Simulation summary

Task: estimate the RPBE result for P substituting for Al at the Σ3 (111)[1-10] symmetric tilt grain boundary in CsCl-type RuAl (1.62 solute atoms/nm²) (remark: not checked against measurements).
Answer: E<sub>seg</sub> at the most stable site vs. the same site type in bulk RuAl (negative if bound) -0.13 eV